Calculated properties

We ran HSE06 with spin–orbit coupling on the Si/Si0.25Ge0.71875Sn0.03125 heterojunction, (001) orientation, at the in-plane lattice constant of Si0.75Ge0.25 and found that its E_c(Si0.25Ge0.71875Sn0.03125) - E_c(Si) is 0.398 eV, its E_v(Si) - E_v(Si0.25Ge0.71875Sn0.03125) is -0.741 eV, its computed band gap E_g of Si is 0.961 eV and its computed band gap E_g of Si0.25Ge0.71875Sn0.03125 is 0.617 eV.
When Pm-3m ScPd3(100) on P4/mmm CoPt(001) is calculated with r²SCAN+rVV10, the work per unit area to separate the interface into two free surfaces is 4.66 J m⁻², the shortest interatomic distance across the interface is 2.83 Å and the contact potential difference (CPD) is -0.819 eV.